Simulation summary

According to r2SCAN+DMFT at 600 K with a fixed double counting, paramagnetic, from the conductivity under 0.5 eV, Al4CoFe3 (P4/mmm) (double counting: fixed, kelvin: 600, wavelength: 633) has a plasma energy ħω_p from σ1(ω) below 0.5 eV in dynamical mean-field theory of 3.97 eV.
At the r2SCAN+DMFT at 600 K with a fixed double counting, paramagnetic, from the conductivity under 0.5 eV level, nickel (Fm-3m) (double counting: fixed, kelvin: 600, wavelength: 633) shows a plasma energy ħω_p from σ1(ω) below 0.5 eV in dynamical mean-field theory of 6.04 eV.